- TiAg2MgS4 in No. 121: vdW-DF2 volume 25.2 Å³/atom
- Ga3GeSe2 in No. 71: PBEsol lowest optical phonon at the zone centre (negative if imaginary) 50.73 cm⁻¹
- WBi6O12 in No. 148: HLE17 calculated band gap 2.61 eV
- AlSc6YN8 in No. 65: PET-MAD-S 1.6 (machine-learned potential) lowest optical phonon at the zone centre (negative if imaginary) 122.3 cm⁻¹
- Zr2TaRu6In3 in Cmmm: HSE12 density of states within about 0.4 eV of the Fermi level 0.272 states/eV per atom
- Y2AlN3 in Immm, +2.4% biaxial strain in the (010) plane: HSE06 calculated band gap 1.57 eV
- Ti2GeC MAX phase in P63/mmc: HSE06 density of states within about 0.2 eV of the Fermi level 0.286 states/eV per atom
- PdMoZrHf in No. 99: WC (remark: doubtful: it includes the strain energy of another functional's geometry) formation energy -0.45 eV/atom